Simulation summary

## MoHfO4 in Cmmm, at 8 GPa
MACE-MPA-0 (machine-learned potential) results
cell volume per atom: 12.1 Å³ per atom